DFT results

[r2SCAN with spin-orbit coupling, ΔSCF scaled to measurement] Ta2YLa2LiO8F4 (#15), ion: Bi3+, site: Y: energy of Bi³⁺'s A band in absorption = 4.50 eV